First-principles data

Calculations on CSe2 in P42/mnm with rVV10 yield a relative total energy (Pnma phase taken as zero) of 22.83 meV/atom. Calculations on CuCr2S4 (copper thiochromite) in P2/m with LDA (remark: doubtful: it includes the strain energy of another functional's geometry) yield a formation energy per atom of -0.59 eV/atom. Calculations on Ni4SiGe in Pmn2_1 with PET-OMat-S (machine-learned potential) yield a formation energy per atom of -0.42 eV/atom. With PBEsol, we obtain for Ti3Mo2Al in P4/mmm (at 4 GPa) a density of states within about 0.2 eV of the Fermi energy of 1.006 states/eV per atom. Calculations on W3Si5C8 in P3m1 with r²SCAN yield a density of states within about 0.4 eV of the Fermi energy of 0.340 states/eV per atom. With EAM (force field), we obtain for Pt8Al in I4/mmm a cell volume per atom of 15.0 Å³ per atom. With LDA, we obtain for CS2 (carbon disulfide) in P4_2/mnm (at 3 GPa) a cell volume per atom of 19.1 Å³ per atom. With r²SCAN, we obtain for GaAlPd5Ca in I4mm a density of states within about 0.2 eV of the Fermi energy of 0.343 states/eV per atom. Calculations on SnMo3 in Pm-3n (on the lattice of Cr3Sn) with PBEsol yield a density of states within about 0.2 eV of the Fermi energy of 0.384 states/eV per atom. Calculations on CdAs2 (cadmium diarsenide) in I4_122 (+2% biaxial strain in the (110) plane, other dimensions held) with HSE06 yield a calculated bandgap of 0.78 eV. Measurements on unstrained CdAs2 (tetragonal, I4122) find a band gap of 1.0 eV. With r2SCANh, we obtain for MgZnGeSiAs4 in I-4 (+2.4% uniaxial strain along [110]) a calculated bandgap of 1.67 eV. With MACE-MPA-0 (machine-learned potential), we obtain for VTiCs4F10 in C2/m a bulk modulus B of 26 GPa. Calculations on Fe2NpSi2 in I4/mmm (+4.5% biaxial strain in the (001) plane, other dimensions held) with PBEsol+SOC (remark: doubtful) yield a net magnetic moment μ of 0.00 μB/atom. Calculations on ReB3 (rhenium triboride) in R-3m with rSCAN yield a density of states within about 0.2 eV of the Fermi energy of 0.320 states/eV per atom. With optPBE-vdW, we obtain for Si (silicon) a median photon energy hν for optical transitions of 3.810 eV and a relative total energy (P43212 phase taken as zero) of -190.1 meV/atom. Calculations on SnZrLaKO6 in I-4 (-1% biaxial strain in the (110) plane) with HSE06@PBE yield a calculated bandgap of 6.15 eV.